- am-InGaZnO$_4$ with a surface OH concentration of 6.9 per nm², C atom (in C5H8InO3; bonded to H and 2 C) of the adsorbed product of the step O-In(acac)2* + H2O → O-In(OH)(acac)* + Hacac (earlier: In(acac)3 binds at O-H and loses acac as Hacac), areal coverage of 0.86 per square nanometer: r2SCAN on r2SCAN+rVV10 geometries (remark: one small patch, and a learned potential made the glass; the surface is metastable, as it has a lower form; the product may have lower forms) Bader charge of C (ground state) 0.12 e